First-principles data

We ran PBEsol + Kubo-Greenwood on randomly placed Ni vacancies in NiSi2 in Fm-3m (12.1 per 100 lattice sites, or 36% of the Ni sites, atoms at rest, averaged over directions) (remark: not checked against measurements) and found that its ρ_res is 71.3 micro-ohm cm and its specific residual resistivity of the defects ρ0/c is 5.9 μΩ cm per % of sites.
When a C atom (in C4F5; bonded to 2 F and C; 3.4 Å above the adsorbate-free surface's top heavy atom) of reacted hexafluorobutadiene (split into C4F5 (on Si) and F (on Si)) on hydrogen-passivated Si(100)-2×1 surface with a single H on every dimer atom (coverage 0.85 per nm²) is calculated with PBEsol ΔSCF on r2SCAN+rVV10 geometries (remark: not checked against measurements; other products may be lower; less sure, as electrons probably drifted into a level that the hole pulls down), the ΔBE(C 1s) vs. C bonded to 2 F and C in C4F6(g) is -2.31 eV.
We ran r2SCAN-D4//ωB97X-D3(BJ) on the gas-phase reaction Hf(CH3)2Cp2 + Si(NH2)4 → Hf(NHSi(NH2)3)(CH3)2Cp + CpH (second reactant: a molecular model of an amino group; surface modeled: silicon nitride) (remark: not checked against measurements; another of the model's groups binds in the highest saddle, which may lie too low) and found that its ΔH‡(298 K) relative to separated reactants on the singlet surface is 75.9 kJ mol⁻¹.
We ran r2SCAN+rVV10//rev-vdW-DF2 on SiF3N(CH3)2 adsorbed on δ-Ni2Si(100) (b < a < c setting) with Ni termination (remark: the same calculation in rev-vdW-DF2 missed its lab check on binding energies) and found that its harmonic ΔG_ads at 200 °C, 10 Pa is 0.05 eV, its harmonic ΔG_ads at 300 °C, 10 Pa is 0.34 eV and its harmonic ΔG_ads at 400 °C, 10 Pa is 0.61 eV.
When tetrakis(tert-butoxo)hafnium adsorbed on a full inhibitor layer of aniline (bound by aniline + OH* → C6H6N* + H2O; 4.2 per nm²) on amorphous HfO2 surface bearing 6.7 OH groups per nm² (1.19 nm² cell) is calculated with transition-state theory on rev-vdW-DF2//r2SCAN+rVV10 (remark: not checked against measurements; crowded by its periodic images; one patch of a glass that a learned potential made; with estimated vibrations), the log10 of the rate constant for non-dissociative desorption in s⁻¹ at 150 °C is 11.6.
We ran PBEsol (partly with r2SCAN force constants) + T-matrix and Boltzmann transport on interstitial O in beta-Si3N4 in P63/m (neutral, 1e20 defects/cm³, 300 K, relaxation-time approximation) (remark: the same calculation in r2SCAN missed its lab check; this method makes the pure crystal's conductivity far too high) and found that its phonon frequency at 50% thermal conductivity accumulation is 3.7 THz and its MFP below which phonons contribute 50% of the lattice thermal conductivity is 280 nm.
When the third transition state for Si–N bond cleavage by aqueous HF in the silicon nitride cluster model SiF3-NHSiH3 (3 further explicit waters, etchant at 1 mol/L, associative path; at this point: Si-O forms) is calculated with ωB97M-V/SMD//B3LYP-D4, the WBI of the Si–N bond to the leaving group is 0.48, the IAO charge on the central Si atom is 2.05 e, the leaving N atom charge (IAO) is -0.96 e and the WBI of the forming Si–O bond is 0.05.
When As substituting for one Si atom in the outermost atomic layer of Si-terminated PtSi(011) (axes b < a < c) is calculated with BEEF-vdW on rescaled rev-vdW-DF2 geometries (remark: the same calculation in rev-vdW-DF2 missed its lab check on pure metals), the substitutional incorporation energy (As source: gaseous AsH3 minus 3/2 H2, Si sink: crystalline Si) is -1.04 eV and the ΔE_seg (this site minus the equivalent site at 5.1 Å depth) is -1.43 eV.
We ran ωB97M-V with measured sublimation enthalpies on the reaction Ir(cod)Cp(g) + 35/2 H2(g) → Ir(s) + 13 CH4(g) (cod: 1,5-cyclooctadiene) (remark: this method missed its lab check) and found that its reaction enthalpy at 298 K is -12.94 eV.
When the gallium–iodine neutral-atom pair in isolation (lowest electronic state found) is calculated with scalar-relativistic r2SCAN, the energy of the next electron configuration found above the lowest at 0.45 Å separation is 0.13 eV, the energy of the next electron configuration found above the lowest at 0.5 Å separation is 0.74 eV, the energy of the next electron configuration found above the lowest at 0.6 Å separation is 0.05 eV, the energy of the next electron configuration found above the lowest at 0.7 Å separation is 0.02 eV, the energy of the next electron configuration found above the lowest at 0.8 Å separation is 0.43 eV and the energy of the next electron configuration found above the lowest at 0.9 Å separation is 0.80 eV.
We ran HSE06 on r2SCAN geometries on a Ga atom (neighbours O at 1.83, 1.83, 1.86 and 1.89 Å; nearest metal Zn at 2.92 Å; 4.07 Å from the defect) at interstitial H (charge 0; as H on metal; nearest metals Zn at 1.8 Å, Zn at 2.7 Å, Ga at 3.0 Å, Ga at 3.3 Å and Ga at 3.3 Å) in amorphous InGaZnO4 (remark: a learned potential made the glass; this method's Ga and In couplings were 30 to 70% too small in two measured radicals; the isotropic part lacks core polarization; this form is never the stable one in HSE06) and found that its isotropic ⁶⁹Ga hyperfine interaction A_iso is 8.3 MHz, its principal value of A(⁶⁹Ga) with the smallest magnitude is 4.3 MHz, its intermediate-magnitude principal value of the ⁶⁹Ga hyperfine tensor is 5.0 MHz and its ⁶⁹Ga hyperfine coupling Azz (largest-magnitude principal value) is 15.5 MHz.
When the NCO⁺ + SiF + 2e⁻ fragmentation channel of gas-phase SiF(NCO) under electron impact is calculated with ωB97M-V//ωB97X-D3(BJ) (remark: not checked against measurements), the thermochemical reaction threshold ΔE(0 K) is 16.64 eV.